Simulation summary

Task: estimate the transition-state theory on r2SCAN+rVV10 with PBEsol's prefactor result for a single Ti atom adsorbed at an A-type, square-microfaceted step of Pd(111) (remark: this method missed its lab check on barriers; the adatom is metastable, as it's lower once it enters or rearranges the surface; the slab's magnetism may be an artefact).
Answer: interlayer mass-transport rate per path, hopping mechanism, downward, at 25 °C 1.1e-09 s⁻¹, interlayer mass-transport rate per path, hopping mechanism, downward, at 100 °C 2.4e-05 s⁻¹, interlayer mass-transport rate per path, hopping mechanism, downward, at 250 °C 2.0 s⁻¹ and interlayer mass-transport rate per path, hopping mechanism, downward, at 400 °C 1100 s⁻¹

Task: estimate the HSE06 ΔSCF on r2SCAN geometries result for a Ga atom (with a share of the trapped electrons; neighbours O at 1.86, 1.88 and 1.95 Å; nearest metal Ga at 2.60 Å; 1.54 Å from the defect) at an O vacancy (charge 0; the missing O was bonded to 1 In and 2 Ga; nearest metals Ga at 1.5 Å, Ga at 1.7 Å, In at 2.7 Å, Ga at 3.3 Å and Zn at 3.6 Å) in a-In–Ga–Zn–O with cation ratio In:Ga:Zn = 3:2:1 (remark: not checked against measurements; a learned potential made the glass).
Answer: Ga 2p XPS binding energy shift vs. the mean over Ga atoms in the defect-free film -0.72 eV